Simulation summary

the gas-phase dissociation FeCp(SiH3)(CO) → FeCp(CO) + SiH3; ωB97M-V//ωB97X-D3(BJ) (remark: not checked against measurements); ΔE_diss(0 K) 2.03 eV